Relaxed structures from a DFT study of the reaction Bi (adatom) + P (top layer) → Bi (top layer) + P (adatom) (an adatom's exchange into the top layer) on clean InP(110)

They can include metastable forms and reference structures, such as a clean host or a free molecule. Learned potentials proposed many of the starting structures, and made any amorphous part.

A slab (BiH12In30P30, net moment 1 μB), relaxed in r2SCAN+rVV10 with the first 24 atoms held:
73
Lattice="12.4857 0 0 0 11.7716 0 0 0 25" pbc="T T F"
H 0 1.01 6
H 4.162 1.01 6
H 8.324 1.01 6
H 0 6.896 6
H 4.162 6.896 6
H 8.324 6.896 6
H 2.081 3.589 6.261
H 6.243 3.589 6.261
H 10.405 3.589 6.261
H 2.081 9.475 6.261
H 6.243 9.475 6.261
H 10.405 9.475 6.261
In 0 0 7.429
In 4.162 0 7.429
In 8.324 0 7.429
P 2.081 4.414 7.429
P 6.243 4.414 7.429
P 10.405 4.414 7.429
In 0 5.886 7.429
In 4.162 5.886 7.429
In 8.324 5.886 7.429
P 2.081 10.3 7.429
P 6.243 10.3 7.429
P 10.405 10.3 7.429
P 0.001 1.382 9.541
P 4.156 1.393 9.528
P 8.328 1.383 9.537
In 2.076 2.867 9.483
In 6.242 2.855 9.471
In 10.407 2.855 9.472
P 0.002 7.275 9.537
P 4.155 7.278 9.53
P 8.327 7.291 9.518
In 6.236 8.746 9.468
In 2.078 8.757 9.482
In 10.414 8.759 9.496
In 8.303 5.785 11.544
P 2.086 4.299 11.606
P 6.231 4.31 11.57
P 10.394 4.327 11.57
In 0.014 5.782 11.584
In 4.153 5.796 11.578
P 2.09 10.189 11.604
P 6.232 10.198 11.566
P 10.426 10.182 11.635
In 8.329 11.644 11.57
In 0.016 11.682 11.607
In 4.159 11.694 11.585
P 8.283 1.359 13.643
P 8.324 7.281 13.59
P 4.174 1.42 13.666
P 12.47 1.442 13.662
In 6.264 2.902 13.723
In 10.321 2.872 13.679
P 0.011 7.253 13.668
P 4.182 7.277 13.664
In 6.252 8.773 13.707
In 2.089 2.896 13.783
In 10.409 8.746 13.801
In 2.084 8.753 13.758
In 4.292 5.404 15.34
In 4.167 11.274 15.289
In 0.232 5.476 15.433
In 8.228 11.345 15.415
In 0.084 11.397 15.395
In 8.222 5.733 15.571
P 10.844 3.832 16.004
P 2.25 4.149 16.038
P 6.354 4.127 15.978
P 2.113 10.049 15.965
P 6.195 9.999 15.955
Bi 10.418 9.909 16.495
P 10.317 5.719 16.935

A slab (BiH12In30P30, net moment 1 μB), relaxed in r2SCAN+rVV10 with the first 24 atoms held:
73
Lattice="12.4857 0 0 0 11.7716 0 0 0 25" pbc="T T F"
H 0 1.01 6
H 4.162 1.01 6
H 8.324 1.01 6
H 0 6.896 6
H 4.162 6.896 6
H 8.324 6.896 6
H 2.081 3.589 6.261
H 6.243 3.589 6.261
H 10.405 3.589 6.261
H 2.081 9.475 6.261
H 6.243 9.475 6.261
H 10.405 9.475 6.261
In 0 0 7.429
In 4.162 0 7.429
In 8.324 0 7.429
P 2.081 4.414 7.429
P 6.243 4.414 7.429
P 10.405 4.414 7.429
In 0 5.886 7.429
In 4.162 5.886 7.429
In 8.324 5.886 7.429
P 2.081 10.3 7.429
P 6.243 10.3 7.429
P 10.405 10.3 7.429
P -0.001 1.381 9.538
P 4.168 1.391 9.529
P 8.322 1.384 9.538
In 2.083 2.855 9.472
In 6.246 2.867 9.483
In 10.405 2.853 9.471
P 4.17 7.277 9.531
P 8.321 7.275 9.536
P 12.484 7.292 9.517
In 2.09 8.745 9.466
In 6.245 8.758 9.483
In 10.396 8.758 9.496
In 0.021 5.786 11.541
P 2.093 4.311 11.572
P 6.238 4.299 11.604
P 10.416 4.326 11.567
In 4.17 5.797 11.581
In 8.311 5.779 11.581
P 2.094 10.196 11.567
P 6.236 10.193 11.603
P 10.385 10.182 11.635
In 12.484 11.642 11.571
In 4.164 11.694 11.586
In 8.312 11.686 11.604
P 0.04 1.359 13.642
P 12.484 7.283 13.588
P 4.149 1.421 13.666
P 8.341 1.444 13.661
In 2.06 2.903 13.726
In 10.489 2.876 13.679
P 4.143 7.278 13.665
P 8.313 7.253 13.665
In 2.072 8.772 13.709
In 6.234 2.895 13.781
In 10.399 8.746 13.8
In 6.241 8.755 13.756
In 4.037 5.403 15.338
In 4.16 11.274 15.286
In 8.095 5.475 15.426
In 0.098 11.345 15.414
In 8.241 11.398 15.393
In 0.11 5.734 15.565
P 9.968 3.837 16.002
P 1.972 4.126 15.979
P 6.078 4.148 16.035
P 2.13 10 15.954
P 6.213 10.048 15.963
Bi 10.392 9.91 16.492
P 10.499 5.725 16.927
